First-principles data

When NH3 on the siloxane-terminated α-quartz SiO2(0001) surface (associative (non-dissociative) adsorption at 0.70 nm⁻²) is calculated with r2SCAN+rVV10, the shortest nonbonded N···Si distance between adsorbate N and surface Si is 2.89 Å and the largest change in N-H bond length on adsorption is 0.001 Å.

We ran r2SCAN+rVV10 on NH3 adsorbed on Si(111), with one F on each top Si atom (coverage 0.87 per nm², intact) (remark: an idealized termination) and found that its shortest nonbonded N···Si distance between adsorbate N and surface Si is 2.88 Å and its largest change in N-H bond length on adsorption is 0.000 Å.